Computed values

Compound & Symmetry & Theory & Static k value \\
\hline
Hf(SCN)$_2$S & C2/m & r²SCAN+rVV10 & 19.9 \\